Computed values

1. Cr2GeMnSe6 (space group R3, rhombohedral), Cr_i[0] center, 30-atom host supercell: r2SCAN density of states within about 0.4 eV of the Fermi energy 0.267 states/eV per atom, spin polarization ratio near the Fermi energy 53.95 %, total magnetic moment per cell 33.77 μ_B, largest atomic spin magnetic moment 4.299 μ_B
2. MgO4V2 (space group I4_1/amd, tetragonal), Ag_Mg center, 1 out of 4: vdW-DF2 (remark: not the ground state) density of states within about 0.4 eV of the Fermi energy 0.591 states/eV per atom, spin polarization ratio near the Fermi energy 95.44 %, total magnetic moment per cell 14.98 μ_B, largest atomic spin magnetic moment 1.759 μ_B